Computed values

When TiGeO4 in I-4 (+0.75% biaxial strain in the (001) plane) is calculated with r2SCAN, the CBM effective mass is 2.08 m_e.
We ran PBEsol on MgGeAs₂ in I4̄2d, no. 122 (+2.4% (100) biaxial strain) and found that its CBM effective mass is 0.06 m_e.
When Ir₂Sn₂SeS in Pc, no. 7 (biaxially strained by +2.4% in the (010) plane, cell otherwise fixed) is calculated with r2SCAN, the CBM effective mass is 1.75 m_e.
When K₅CuP₂ in R3̄m, no. 166 is calculated with PBEsol, the CBM effective mass is 0.25 m_e.